DFT results

LAK on r2SCAN geometries gives an O atom (bonded to 1 In, 2 Ga and 1 Zn; 3.37 Å from the defect) at interstitial H (charge +1; as a hydroxyl; nearest metals Ga at 2.5 Å, Zn at 2.5 Å, Zn at 2.9 Å, In at 3.1 Å and In at 3.4 Å) in low-density amorphous InGaZnO4 (5.24 g/cm³) (remark: such values missed their lab check; a learned potential made the glass) a quadrupole coupling C_Q of ¹⁷O of -0.39 MHz.